{"formula": "F-43m GaAs with [Pb_Ga] = 1.4×10²¹ cm⁻³ (6.25% of Ga sites)", "case": "periodic array of neutral dopants, at the undoped r2SCAN lattice, no spin-orbit coupling", "xc": "LAK on r2SCAN geometries", "remark": "not checked against measurements; its carriers are neither clearly free nor bound", "calculated majority-channel Pb s gap-level centroid, E − E_VBM [eV]": 1.19, "calculated bottom of the Pb s in-gap level in the majority-spin channel, referenced to the valence band maximum [eV]": 0.82, "calculated maximum energy of the majority-spin Pb s-derived gap states above the VBM [eV]": 1.32, "filling of the majority-spin lead s level in the gap [%]": 96, "Pb projection of the majority-spin Pb s-like in-gap band [%]": 27}
{"formula": "β-Ga₂O₃:Pb (C2/m) with [Pb] = 3.2×10²¹ cm⁻³ (8.33% of the Ga sites)", "case": "periodic array of neutral dopants, site beside 6 O, at the undoped r2SCAN lattice, site symmetry m, no spin-orbit coupling", "xc": "LAK on r2SCAN geometries", "remark": "not checked against measurements; its carriers are neither clearly free nor bound", "calculated majority-channel Pb s gap-level centroid, E − E_VBM [eV]": 2.27, "calculated bottom of the Pb s in-gap level in the majority-spin channel, referenced to the valence band maximum [eV]": 1.76, "calculated maximum energy of the majority-spin Pb s-derived gap states above the VBM [eV]": 2.45, "filling of the majority-spin lead s level in the gap [%]": 98, "Pb projection of the majority-spin Pb s-like in-gap band [%]": 38}